First-principles data

formula & system & functional & remark & ²⁷Al nuclear quadrupole coupling constant (NQCC) [MHz] \\
\hline
sapphire (alumina) & $\mathrm{N_{O}}$–$\mathrm{N_{O}}$, charge -1, spin 1/2, about C1 symmetry, nucleus: Al with 2 N at 1.84 to 1.99 Å and 4 O at 1.87 to 2.09 Å, 1.99 Å from the atom with the most spin & PBEsol on HSE06 geometries & the sign means little, as η is near 1 & -8.38 \\